| compound | symmetry | case | experiment | theory | remark | result |
|---|---|---|---|---|---|---|
| Nb2O5 | P21/m | - | Nb2O5 (phase not stated): density 4.6 g/cm³ (given as specific gravity) | PBE+D3(BJ) | - | density 4.887 g/cm³; mean distance to the nearest neighbour 1.843 Å; lattice constant a 6.691 Å; lattice constant b 3.809 Å; lattice constant c 7.089 Å; β of the conventional cell 90.14 ° |
| CsCl-type LaIn | Pm-3m | - | a = 3.985 Å (CsCl type, 298 K) | PBEsol | - | density 7.131 g/cm³; mean distance to the nearest neighbour 3.373 Å; lattice constant a 3.895 Å; mean distance from the In site to its 8 nearest neighbours 3.373 Å |
| Cd2SSe | R3m | R3m order with 12% unlike pairs | - | PBE | - | density 4.995 g/cm³; mean distance to the nearest neighbour 2.611 Å; lattice constant a 4.288 Å; lattice constant c 84.13 Å |
| Ga₃PSb₂ | P3m1 | - | - | PBEsol | - | density 5.218 g/cm³; mean distance to the nearest neighbour 2.497 Å; lattice constant a 4.169 Å; lattice constant c 10.23 Å; mean distance from the Ga site to its 4 nearest neighbours 2.557 Å |
| KScSn2O6 | P4/mmm | - | - | r2SCAN | - | density 5.449 g/cm³; mean distance to the nearest neighbour 2.148 Å; lattice constant a 3.984 Å; lattice constant c 8.014 Å; mean distance from the Sn site to its 6 nearest neighbours 2.017 Å |
| beta-Zr | - | - | density 6.44 g/cm³ (β, bcc, high-temperature phase) | PBEsol | doubtful | density 6.980 g/cm³ |
| L12 Fe3Ga | Pm-3m | -0.75% biaxial strain in the (001) plane | - | PBEsol | - | density 8.347 g/cm³; mean distance to the nearest neighbour 2.539 Å; shortest distance from Ga to its first shell of neighbours 2.539 Å; longest distance from Ga to its first shell of neighbours 2.564 Å; strain normal to the (001) plane 1.173 % |
| Ba₂NiCl₄I₂ | I4/mmm | - | - | PBEsol | - | density 3.944 g/cm³; mean distance to the nearest neighbour 2.573 Å; lattice constant a 7.736 Å; lattice constant c 10.26 Å; mean distance from the Ni site to its 4 nearest neighbours 2.297 Å |
| Sn₂InTaO₆ | P4/mmm | - | - | PBE | - | density 7.464 g/cm³; mean distance to the nearest neighbour 2.163 Å; lattice constant a 4.100 Å; lattice constant c 8.326 Å; mean distance from the In site to its 6 nearest neighbours 2.099 Å |
| HfSnSi2O8 | Pmmm | - | - | PBEsol | - | density 6.502 g/cm³; mean distance to the nearest neighbour 1.883 Å; lattice constant a 2.955 Å; lattice constant b 6.397 Å; lattice constant c 6.504 Å; mean distance from the Hf site to its 6 nearest neighbours 2.005 Å |
| CoInNi | P3m1 | - | - | PBEsol | - | density 9.181 g/cm³; mean distance to the nearest neighbour 2.494 Å; lattice constant a 2.839 Å; lattice constant c 6.023 Å; mean distance from the In site to its 12 nearest neighbours 2.765 Å |
| Li₂LuInO₄ | I-4m2 | - | - | PBEsol | - | density 6.796 g/cm³; lattice constant a 4.352 Å |